Computed values

MgV6O15 (space group P1) by r2SCAN+U => plasma frequency 1.11 eV, rms Fermi velocity 3.50 ×10⁵ m/s, resistivity times mean free path 138 ×10⁻¹⁶ Ω m², lowest plasma frequency 0.02 eV, highest plasma frequency 1.93 eV, resistivity times mean free path along best axis 46.0 ×10⁻¹⁶ Ω m²
Ti8C3N2 (space group C2/m) by r2SCAN => plasma frequency 2.66 eV, rms Fermi velocity 2.69 ×10⁵ m/s, resistivity times mean free path 20.0 ×10⁻¹⁶ Ω m², lowest plasma frequency 2.07 eV, highest plasma frequency 3.13 eV, resistivity times mean free path along best axis 14.9 ×10⁻¹⁶ Ω m²
CuPdRh2O6 (space group Cmmm) by r2SCAN+U => plasma frequency 1.59 eV, rms Fermi velocity 2.01 ×10⁵ m/s, resistivity times mean free path 43.0 ×10⁻¹⁶ Ω m², lowest plasma frequency 0.73 eV, highest plasma frequency 2.45 eV, resistivity times mean free path along best axis 19.2 ×10⁻¹⁶ Ω m²
Th4GeAsS2 (space group P2/m) by r2SCAN+rVV10 => plasma frequency 4.12 eV, rms Fermi velocity 5.38 ×10⁵ m/s, resistivity times mean free path 16.5 ×10⁻¹⁶ Ω m², lowest plasma frequency 3.99 eV, highest plasma frequency 4.22 eV, resistivity times mean free path along best axis 15.8 ×10⁻¹⁶ Ω m²